DFT results

rVV10 predicts that Pt5GaAs (space group P4/mmm) has an E_form of -0.28 eV per atom. r²SCAN+SOC predicts that Au2CuSn4 (space group R-3m) has an E_form of -0.06 eV per atom. HSE06 predicts that PtIr2Si2 (space group P-3m1) has an E_form of -0.73 eV per atom. AM05 gives SnSiO4 (space group Cmmm) an E_form of -2.05 eV per atom. r2SCAN predicts that Hf2ZrGeSe8 (space group Cmmm) has an E_form of -1.03 eV per atom. PBEsol predicts that PdAu4 (space group Immm) has an E_form of -0.06 eV per atom. r2SCAN predicts that TaRh (space group R-3m) has an E_form of -0.20 eV per atom. PBEsol predicts that Ag3AuHg2O8 (space group P-1) (remark: doubtful: two programs disagree under PBEsol) has an E_form of -0.18 eV per atom. rMS-RPBEl predicts that PdNi6In3Sn2 (space group P-3m1) (remark: doubtful: it includes the strain energy of another functional's geometry) has an E_form of -0.13 eV per atom. r2SCAN predicts that PdCu2Sn4 (space group R-3m) has an E_form of -0.10 eV per atom. HSE06 predicts that IrPt5Cu4 (space group P4/mmm) has an E_form of -0.11 eV per atom. PET-OMat-S (machine-learned potential) gives TaRe2Ga (space group P4/mmm) an E_form of -0.02 eV per atom.